Relaxed structures from a DFT study of the etch step NF3(g) → 2 F (each on 1 W) + NF (on 1 W) (NF3 breaking its N-F bond) on bare tetragonal W2N(001), of the β-Mo2N type

They can include metastable forms and reference structures, such as a clean host or a free molecule. Learned potentials proposed many of the starting structures, and made any amorphous part.

A slab (F3N33W64, net moment 0.1 μB), relaxed in r2SCAN+rVV10 with the first 48 atoms held:
100
Lattice="12.1025 0 0 0 12.1025 0 0 0 25" pbc="T T F"
W 3.026 0 6
W 9.077 0 6
W 0 3.026 6
W 6.051 3.026 6
W 3.026 6.051 6
W 9.077 6.051 6
W 0 9.077 6
W 6.051 9.077 6
N 4.538 1.513 6.143
N 10.59 1.513 6.143
N 1.513 4.538 6.143
N 7.564 4.538 6.143
N 4.538 7.564 6.143
N 10.59 7.564 6.143
N 1.513 10.59 6.143
N 7.564 10.59 6.143
W 0 0 6.286
W 6.051 0 6.286
W 3.026 3.026 6.286
W 9.077 3.026 6.286
W 0 6.051 6.286
W 6.051 6.051 6.286
W 3.026 9.077 6.286
W 9.077 9.077 6.286
W 1.513 1.513 7.96
W 7.564 1.513 7.96
W 4.538 4.538 7.96
W 10.59 4.538 7.96
W 1.513 7.564 7.96
W 7.564 7.564 7.96
W 4.538 10.59 7.96
W 10.59 10.59 7.96
N 3.026 0 8.103
N 9.077 0 8.103
N 0 3.026 8.103
N 6.051 3.026 8.103
N 3.026 6.051 8.103
N 9.077 6.051 8.103
N 0 9.077 8.103
N 6.051 9.077 8.103
W 4.538 1.513 8.246
W 10.59 1.513 8.246
W 1.513 4.538 8.246
W 7.564 4.538 8.246
W 4.538 7.564 8.246
W 10.59 7.564 8.246
W 1.513 10.59 8.246
W 7.564 10.59 8.246
W 6.058 0.011 9.992
W 3.035 3.046 9.969
W 12.1 0.005 10.128
N 1.537 1.536 10.067
N 7.556 1.511 10.057
N 4.544 4.53 10.058
N 10.591 4.532 10.075
W 0.007 6.051 10.124
N 1.517 7.559 10.073
N 7.568 7.559 10.075
W 9.095 9.05 10.127
W 3.033 9.068 10.136
N 4.566 10.582 10.122
N 10.591 10.596 10.073
W 9.059 3.027 10.151
W 6.045 6.027 10.15
W 9.053 0.008 10.323
W 0.022 3.014 10.34
W 9.075 6.041 10.335
W 12.082 9.057 10.324
W 2.97 12.096 10.296
W 6.107 3.067 10.37
W 3.056 6.04 10.352
W 6.032 9.076 10.352
W 10.558 1.512 11.926
W 1.55 4.521 11.921
W 1.447 10.566 11.935
W 7.58 10.578 11.91
W 7.618 4.575 11.979
W 10.615 7.549 11.968
W 4.564 7.59 11.969
N 6.238 12.096 12.049
W 4.404 1.416 12.059
N 3.019 3.021 12.102
W 10.644 4.564 12.071
W 1.501 7.557 12.071
W 7.586 7.602 12.072
W 10.519 10.56 12.068
W 1.399 1.411 12.165
W 7.654 1.614 12.177
W 4.628 4.61 12.179
W 4.255 10.688 12.191
N 12.012 12.038 12.336
N 9.162 3.118 12.383
N 0.028 6.055 12.363
N 6.113 6.1 12.367
N 2.994 9.035 12.367
N 9.101 9.027 12.386
N 4.008 0.086 13.351
F 1.363 1.699 14.031
F 7.497 1.52 14.056
F 4.502 4.498 14.064

A slab (F3N33W64, net moment 0.2 μB), relaxed in r2SCAN+rVV10 with the first 48 atoms held:
100
Lattice="12.1025 0 0 0 12.1025 0 0 0 25" pbc="T T F"
W 3.026 0 6
W 9.077 0 6
W 0 3.026 6
W 6.051 3.026 6
W 3.026 6.051 6
W 9.077 6.051 6
W 0 9.077 6
W 6.051 9.077 6
N 4.538 1.513 6.143
N 10.59 1.513 6.143
N 1.513 4.538 6.143
N 7.564 4.538 6.143
N 4.538 7.564 6.143
N 10.59 7.564 6.143
N 1.513 10.59 6.143
N 7.564 10.59 6.143
W 0 0 6.286
W 6.051 0 6.286
W 3.026 3.026 6.286
W 9.077 3.026 6.286
W 0 6.051 6.286
W 6.051 6.051 6.286
W 3.026 9.077 6.286
W 9.077 9.077 6.286
W 1.513 1.513 7.96
W 7.564 1.513 7.96
W 4.538 4.538 7.96
W 10.59 4.538 7.96
W 1.513 7.564 7.96
W 7.564 7.564 7.96
W 4.538 10.59 7.96
W 10.59 10.59 7.96
N 3.026 0 8.103
N 9.077 0 8.103
N 0 3.026 8.103
N 6.051 3.026 8.103
N 3.026 6.051 8.103
N 9.077 6.051 8.103
N 0 9.077 8.103
N 6.051 9.077 8.103
W 4.538 1.513 8.246
W 10.59 1.513 8.246
W 1.513 4.538 8.246
W 7.564 4.538 8.246
W 4.538 7.564 8.246
W 10.59 7.564 8.246
W 1.513 10.59 8.246
W 7.564 10.59 8.246
W 6.072 0.009 9.968
W 3.037 3.033 9.993
W 12.094 0.009 10.136
N 1.505 1.54 10.121
N 7.555 1.518 10.058
N 4.536 4.531 10.058
N 10.584 4.542 10.076
W 12.076 6.07 10.126
N 1.519 7.565 10.073
N 7.558 7.564 10.075
W 3.031 9.075 10.128
W 9.078 9.084 10.124
N 4.561 10.613 10.067
N 10.584 10.594 10.074
W 9.052 3.02 10.15
W 6.053 6.032 10.151
W 3.032 6.025 10.323
W 9.068 6.05 10.336
W 6.042 9.1 10.339
W 12.081 9.055 10.324
W 3.018 12.046 10.296
W 9.066 0.03 10.353
W 0.001 3.008 10.351
W 6.093 3.081 10.37
W 1.501 4.554 11.91
W 4.54 7.532 11.924
W 1.489 10.525 11.935
W 7.546 10.627 11.921
W 10.618 1.538 11.969
W 7.6 4.592 11.98
W 10.576 7.59 11.969
W 4.444 1.377 12.06
N 3.018 3.211 12.05
W 10.628 4.561 12.072
W 1.484 7.494 12.068
W 7.59 7.619 12.072
W 10.583 10.579 12.072
N 6.047 12.096 12.102
W 1.614 1.232 12.192
W 7.638 1.604 12.179
W 4.64 4.629 12.177
W 4.437 10.473 12.165
N 2.961 8.986 12.338
N 9.128 3.086 12.366
N 6.144 6.136 12.383
N 12.054 6.075 12.386
N 9.082 9.106 12.363
N 12.064 12.072 12.37
N 3.113 0.982 13.352
F 4.725 10.438 14.032
F 7.534 1.471 14.064
F 4.539 4.475 14.057
